With PBEsol + transition-state theory with r²SCAN vibrations, we obtain for the Si adatom on Pd/Si-terminated Fe2P-type Pd2Si(0001) (ideal cut, lowest-energy termination) (remark: the same calculation in r2SCAN missed its lab check on pure metals' adatoms; the vibrations may not be converged with the k-points; the crystal distorts easily, so it may depend on the cell; may be far off, as the crystal is nearly unstable) a log10 of the defect diffusion coefficient in cm²/s at 300 °C of -10.3, a log10 [δ_sD_s (cm³/s)], 100 °C, stoichiometric compound of -33.7, a log10 [δ_sD_s (cm³/s)], 300 °C, stoichiometric compound of -25.1 and a log10 [δ_sD_s (cm³/s)], 400 °C, stoichiometric compound of -22.8.
With harmonic transition-state theory on r²SCAN+rVV10//rev-vdW-DF2, we obtain for the reaction HCOOH* → CHOH* + O* on Ru(0001) (remark: the same calculation in rev-vdW-DF2 missed its lab check on barriers) a log10 of the forward rate constant in s⁻¹ at 200 °C of 6.4, a log10 of the forward rate constant in s⁻¹ at 300 °C of 7.3, a log10 of the forward rate constant in s⁻¹ at 400 °C of 8.0, a log10 of the reverse reaction rate per site in s⁻¹ at unit coverages and 300 °C of 1.5 and a log10 of the reactive sticking coefficient at 300 °C of -0.6.
With PBE0-D3(BJ)//ωB97X-D3(BJ), we obtain for gaseous SnCl2(CO) (name: carbonyldichlorotin) (remark: not checked against measurements) a vertical IE of 9.73 eV, an adiabatic ionization energy of 9.33 eV, a vertical first electron affinity of 0.80 eV, an adiabatic EA (anion relaxes to weakly associated fragments) of 1.52 eV and a negative-ion vertical detachment energy (ion made up of loosely held fragments) of 1.81 eV.
With r²SCAN, we obtain for O on Si's site in diamond cubic Si (Fd-3m) (charge +1, C2v symmetry, local vibrational mode: the 2nd highest of 2) a harmonic wavenumber ν̃ of 548 cm^-1, a harmonic frequency calculated in the 64-atom host supercell with one k-point of 549 cm^-1 and a harmonic LVM frequency with the defect's ¹⁶O replaced by ¹⁸O of 544 cm^-1.
Calculations on electron-impact ion-pair formation from gas-phase AgCl(C2H4) producing AgCl⁻ and C2H4⁺ with PBE0-D3(BJ)//ωB97X-D3(BJ) (remark: not checked against measurements) yield a thermochemical threshold E_th(0 K) of 9.83 eV.
With a collision-limit estimate on CCSD(T)//PBE0-D3(BJ), we obtain for the gas-phase reaction BiEt → Bi + Et (remark: not checked against measurements) an upper-limit estimate of log10(k_∞ / s⁻¹) at T = 200 °C of 0.0, an upper-limit estimate of log10(k_∞ / s⁻¹) at T = 300 °C of 2.9 and an upper-limit estimate of log10(k_∞ / s⁻¹) at T = 400 °C of 4.9.
With r²SCAN with a full core hole, we obtain for an O atom (neighbours Ga at 1.87 Å (which has 4 O), In at 2.13 Å (5 O), In at 2.16 Å (5 O)) in amorphous oxide with a metal composition of In:Ga:Zn = 3:1:1 (undefected host, quenched structure no. 4, broadening width 1 eV, energies corrected to reproduce the experimental peak in ZnO) (remark: such values missed their lab check; a learned potential made the glass) an onset energy of the oxygen K-edge NEXAFS spectrum at the 0.25 Mb level of 532.13 eV, a center of gravity of the O K-edge absorption from 528 to 548 eV of 538.64 eV, an O K-edge XANES peak energy (peak 1 of 3) of 534.3 eV, an E_peak (O K-edge XAS, 2nd of 3 peaks) of 540.6 eV and a position of the 3rd of 3 oxygen K-edge X-ray absorption peaks of 547.3 eV.
Calculations on Cu(111) with Zr on 1/4 of the lattice sites of the first layer with r²SCAN+rVV10 (remark: the added element's arrangement is assumed) yield an ε_d (surface-layer Cu, E_F = 0) of -3.36 eV and an ε_d (surface-layer Zr, E_F = 0) of 0.28 eV.
Calculations on the gas-phase dissociative electron attachment e⁻ + IrCp(C2Me2)(CO) → IrCp(CO)⁻ + MeC≡CMe (C2Me2: 2-butyne) with PBE0-D3(BJ)//ωB97X-D3(BJ) (remark: not checked against measurements) yield a thermochemical threshold E_th(0 K) of 1.06 eV.
With HSE06 ΔSCF on r²SCAN geometries, we obtain for Si on Hf's site next to interstitial N in monoclinic HfO2 (P21/c) (charge -1, on the O site with 4 Hf at 2.14 to 2.25 Å, atom: Si with 3 O at 1.65 to 1.70 Å and 1 N at 1.76 Å, part of the defect) (remark: such values missed their lab check; the frozen core may make Si's shifts 10 to 20% too large) a Si 2p BE shift referenced to the silicon-on-hafnium defect with charge 0 of -0.84 eV.
With ωB97M-V//ωB97X-D3(BJ), we obtain for the gas-phase dissociative ionization e⁻ + Ga(NH3) → Ga⁺ + NH3 + 2 e⁻ (remark: not checked against measurements) a thermochemical threshold E_th(0 K) of 6.23 eV.
Calculations on the band of the bend of SiH bonded to two C and Si (the lower in wavenumber of 2 such; one mode per cell) at the reacting site after the step C2H2(g) → C2H2* (at the two atoms of one dimer (bare Si and bare Si)) on otherwise H-covered 3C-SiC(001)-2×1 (1.5 nm² cell) with GGA-PBEsol (remark: not checked against measurements; the product may have lower forms; less sure, as it couples to atoms that were held; rough, from few k-points) yield an in-plane IR intensity per cell (x + y) of 290 km/mol.
Calculations on MoO2Cl2 adsorbed on a full inhibitor layer of hexamethyldisilazane (bound by SiMe3(NHSiMe3) + H* → SiC3H9* + SiC3H11N; 2.8 per nm²) on a-SiO2 (4.1 OH/nm²) (10 Pa gas pressure, 1.45 nm² cell) with transition-state theory on r²SCAN+rVV10 (remark: not checked against measurements; one patch of a glass that a learned potential made; the slab has a lower form; with estimated vibrations) yield a log₁₀ of the equilibrium fractional surface coverage of the undissociated molecule at 400 °C, reactions excluded of -10.2.
With HSE06 on r²SCAN+rVV10 geometries, we obtain for wurtzite AlN with Ca on 18.8% of the cation sites and compensating vacancies on 6.25% of the N sites (stress-free, one quasi-random Al39Ca9N45 cell) (remark: this method missed its lab check) a theoretical band-gap energy (counting any defect levels) of 1.72 eV.
Calculations on gas-phase negative ion formation via e⁻ + SeHBr → SeH⁻ + Br with CCSD(T)//ωB97X-D3(BJ) (remark: not checked against measurements) yield a thermochemical threshold E_th(0 K) of -0.09 eV.
Calculations on gaseous InMe2(vinyl) (name: dimethyl(vinyl)indium) with ωB97M-V without VV10//ωB97X-D3(BJ) (remark: not checked against measurements) yield a static isotropic electronic polarizability α_iso of 13.3 Å3.
With r²SCAN molecular dynamics, we obtain for a recoiling O atom in Al2O3 (corundum structure, bonded to 4 Al, 190-atom cell at 0 K, kicked about 3° off [10-10], 39° from pointing at a bonded neighbour, on a line that passes 0.2 Å from the O atom 2.9 Å ahead, one trajectory after a recoil of 56.3 eV) a time of maximum E_pot of 51.7 fs, a distance between the recoiling atom and its original site at the time of maximum PE of 4.32 Å, a minimum Al–Al distance reached in the cell of 2.32 Å, a d_min(Al–O) reached in the cell of 1.29 Å and a minimum O–O distance reached in the cell of 1.02 Å.
With r²SCAN, we obtain for w-GaN:Sc with Sc at 16.7% of cation sites ((0001) film under +2% biaxial strain, one quasirandom Ga40Sc8N48 supercell, lowest of the unconstrained polarization-reversal paths found, 48 f.u. reversed) (remark: not checked against measurements) an energy barrier to polarisation reversal, ΔE_b of 87.8 meV per formula unit.
Calculations on lanthanum-doped Hf0.5Zr0.5O2 in the polar Pca2_1 phase, La on 6.25% of cation sites with compensating V_O on 1.56% of O sites ((111) film, in-plane biaxial strain -3%, a single quasi-random Hf15Zr15La2O63 configuration) with r²SCAN+rVV10 yield a CN_eff(La) of 7.0, a mean bond length around La of 2.392 Å, a CN_eff(Hf) of 6.6, a mean bond length around Hf of 2.111 Å, a CN_eff(Zr) of 6.5 and a mean bond length around Zr of 2.118 Å.
With r²SCAN+rVV10, we obtain for a substrate-free Hf0.5Zr0.5O2 film 6 cation layers thick, cut parallel to the (112) plane of the tetragonal P42/nmc crystal (bare slab with cations ordered in alternating Hf and Zr planes, Miller indices for a 3.6 × 3.6 × 5.2 Å cell) (remark: this method missed its lab check; the film left that phase as it relaxed, and what it became depends on the search) a percent change in the distance between cation planes 1 and 2 with respect to the bulk (counting inward from each surface and averaging the two) of -29.0 %, a percent change in the distance between cation planes 2 and 3 with respect to the bulk (counting inward from each surface and averaging the two) of 24.6 % and a percent change in the distance between cation planes 3 and 4 with respect to the bulk (counting inward from each surface and averaging the two) of -21.1 %.
Calculations on Zr(NMe2)4 adsorbed on fluorinated β-Ga2O3(010), with 2.9 terminal F and 8.7 bridging F per nm² (not dissociated, surface concentration 0.73E14 cm-2) with rev-vdW-DF2//r²SCAN+rVV10 (remark: not checked against measurements; the surface is metastable, as it has a lower form; a bond of the surface opens) yield an adsorbate binding energy E_b (more negative = stronger binding) of -3.47 eV.
Calculations on the removal of one fluorine atom from an isolated GeF2Br2 molecule to leave GeFBr2 with CCSD(T)//ωB97X-D3(BJ) (remark: not checked against measurements) yield a bond dissociation energy at 0 K of 5.19 eV.
With r²SCAN, we obtain for an In atom (with a share of the trapped electrons; neighbours O at 2.12, 2.16, 2.29 and 2.36 Å; nearest metal Zn at 2.80 Å; 4.91 Å from the defect) at an O vacancy holding one H (charge -1; as H on metal; the missing O was bonded to 4 Zn; nearest metals Zn at 1.9 Å, Zn at 2.1 Å, Zn at 2.1 Å, Zn at 2.8 Å and Zn at 3.0 Å) in amorphous In-Ga-Zn oxide (In:Ga:Zn = 1:1:4) (remark: a learned potential made the glass; it may ionize in a larger cell; metals trap two of the electrons, and in HSE06 such forms are almost never as stable as charge +1) a number of s electrons gained within the atom's sphere on introducing the defect of 0.13.
Calculations on gaseous FeI2(CO)2⁺ (quartet, rearranged, cation of: dicarbonyldiiodoiron) with PBE0-D3(BJ)//ωB97X-D3(BJ) yield an E_el(S = 5/2) − E_el(S = 3/2) of 0.16 eV.
With DLPNO-CCSD(T)/CBS//B3LYP-D4 plus ωB97M-V/SMD solvation, we obtain for the aqueous cleavage of the Si-O bond of Si(OSiH3)2(CH3)-OSiH3 (a cluster model of a low-k organosilicate) by HF with H3O⁺ (3 further explicit waters, etchant at 1 mol/L, its parts already together, direct path with no adduct) (remark: this method missed its lab check) an overall free-energy barrier ΔG‡ (25 °C, largest climb from the reactants or any earlier minimum) of 91.7 kJ mol⁻¹ and a log10(k_Eyring/s⁻¹) per bond at 25 °C with 1 mol/L pre-associated etchant of -3.3.
Calculations on the reaction Mo(CO)6* → Mo(CO)5* + CO* on Si-terminated tetragonal MoSi2(112) with RPBE//rev-vdW-DF2 (remark: the reactant is unbound in this method, so this means little) yield a forward activation barrier from the adsorbed reactant of 0.82 eV.
With r²SCAN, we obtain for an O atom (bonded to 1 In, 1 Ga and 2 Zn; 2.64 Å from the defect) at an O vacancy holding one H (charge +1; as H on metal; the missing O was bonded to 1 Ga and 3 Zn; nearest metals Ga at 1.9 Å, Zn at 2.1 Å, Zn at 2.7 Å, Zn at 3.3 Å and Zn at 3.4 Å) in low-density amorphous InGaZnO4 (5.53 g/cm³) (remark: such values missed their lab check; a learned potential made the glass) a ¹⁷O NMR quadrupolar coupling parameter C_Q of 1.70 MHz and a η_Q of 0.56.
With vdW-DF2, we obtain for atomic Cl adsorbed on bare Re(0001) (coverage 0.95 per nm²) a min. d(Cl–Re), adsorbate Cl to surface Re of 2.63 Å.
Calculations on the reaction Ir(acac)* → Ir* + acac* on Ir(111) (acac: acetylacetonate) with rev-vdW-DF2 (remark: this method missed its lab check) yield a forward activation barrier from the adsorbed reactant of 1.24 eV.
Calculations on a polar o-phase (Pca21) ZrO2 (111) film with 8 layers of metal ions and vacuum on both sides (polar axis along c, clean surfaces) with r²SCAN+rVV10 (remark: not checked against measurements) yield an effective CN in cation plane 7, counted from the surface toward which the polarization points of 6.6 and an effective CN in cation plane 8, counted from the surface toward which the polarization points of 5.6.
Calculations on an O atom (bonded to 3 Al at 1.70 to 2.01 Å; 2.6 Å from the defect's centre; 2.9 Å into the amorphous Al2O3 from the interface at the N face (000-1) of Al0.25Ga0.75N) at an O vacancy (charge 0; 1.1 Å into the amorphous Al2O3 from the interface at the N face (000-1) of Al0.25Ga0.75N) in a stack of Al2O3/Al0.25Ga0.75N(0001) with HSE06 ΔSCF (remark: atoms' shifts narrowly missed their lab check; one small model of the interface; the glass has partly ordered; atoms move off their sites) yield an O 1s chemical shift from the average binding energy in the bulk-like region of the amorphous Al2O3 in the absence of the defect of -0.10 eV.
Calculations on polar orthorhombic (Pca2_1) Hf0.5Zr0.5O2, Y on 6.25% of cation sites, Sc on 6.25% of cation sites, compensating O vacancies on 3.12% of O sites (zero stress, single Hf14Zr14Y2Sc2O62 SQS cell, homogeneous polarization switching with polar and spacer layers interchanged) with r²SCAN+rVV10 (remark: the polar phase is strongly distorted) yield a mean distance moved by the anions relative to the cations of 0.393 Å and an effective charge of an anion over its travel of -1.98 e.